Simulation summary

crystal, space group, case, functional, result
SrLi₂I₄, "C2/m, monoclinic", -, r²SCAN, lowest optical phonon frequency at Γ (imaginary shown as negative) 30.97 cm-1; average high-frequency dielectric constant 3.108; directionally averaged long-wavelength refractive index 1.763
BiAs3S2Te4, R3m, on the lattice of BiSb3S2Te4, rVV10, lowest optical phonon frequency at Γ (imaginary shown as negative) -113.8 cm-1
Al₅InAsSb₅, "P3m1, trigonal", under biaxial strain of +3% in the (11-20) plane, GGA-PBEsol, lowest optical phonon frequency at Γ (imaginary shown as negative) 30.18 cm-1
Li3H3I2ClBr3, Cm, -0.5% biaxial strain in the (001) plane, GGA-PBEsol, lowest optical phonon frequency at Γ (imaginary shown as negative) 26.42 cm-1; average high-frequency dielectric constant 3.255; directionally averaged long-wavelength refractive index 1.804